Calculated properties

Formula & Symmetry & Theory & Mass loss as O$_2$ in the first decomposition step [%] \\
\hline
NaYIrO4 & Amm2 & r2SCAN & 5.1 \\
MnIrO$_4$ & I4$_1$md & r2SCAN & 10.3 \\
AlTi$_2$O$_5$ & Cmcm & r2SCAN+U & 3.2 \\
CuNi$_2$O$_4$ & C2/m & r2SCAN & 2.3 \\